Computed values

formula, method, remark, result
an adatom of Au on free-standing monolayer GaSe, DFT-HSE06, "such sites, shapes and spins missed their lab check", out-of-plane height of Au above the monolayer's outer atomic plane in the 0 charge state 2.24 Å; Bader charge of the Au atom in charge state 0 -0.13 e; net spin magnetic moment (q = -1) 0.0 μ_B; Au–Se bond length to the nearest neighbor (q = -1) 2.95 Å; out-of-plane height of Au above the monolayer's outer atomic plane in the -1 charge state 2.08 Å; Bader charge of the Au atom in charge state -1 -0.43 e
adatom of Au on the Se face of free-standing Janus 2H-MoSSe monolayer, DFT-HSE06, "such sites, shapes and spins missed their lab check", out-of-plane height of Au above the monolayer's outer atomic plane in the 0 charge state 2.23 Å; Bader charge of the Au atom in charge state 0 -0.06 e; net spin magnetic moment (q = -1) 0.0 μ_B; Au–Se bond length to the nearest neighbor (q = -1) 2.92 Å; out-of-plane height of Au above the monolayer's outer atomic plane in the -1 charge state 2.29 Å; Bader charge of the Au atom in charge state -1 -0.39 e
adsorbed Au atom on an isolated MoS₂ monolayer (2H polytype) with both in-plane lattice constants expanded by 4%, DFT-HSE06, "such sites, shapes and spins missed their lab check", out-of-plane height of Au above the monolayer's outer atomic plane in the 0 charge state 2.34 Å; Bader charge of the Au atom in charge state 0 -0.04 e